1. Ba2Mn3Sb2O2 in I4/mmm, neutral Mn vacancy, site 2a at 0 0 0, Mn-rich: r²SCAN formation enthalpy -0.18 eV
2. filled β-Mn-type Mo3NPd2, neutral nitrogen monovacancy, N-rich: r²SCAN formation enthalpy 2.81 eV
3. triclinic ordered Sb2Se2.625S0.375 in P-1, no. 2, neutral antimony monovacancy, Sb-rich chemical potentials, position 2i, (x, y, z) = (0.21, 0.88, 0.97): r2SCAN+rVV10 formation enthalpy 2.11 eV
4. orthorhombic yttrium palladium germanide YPdGe in Imm2, no. 44, neutral yttrium monovacancy, 4d position, fractional coordinates 0, 0.33, 0.01, Y-rich chemical potential: r²SCAN formation enthalpy 3.86 eV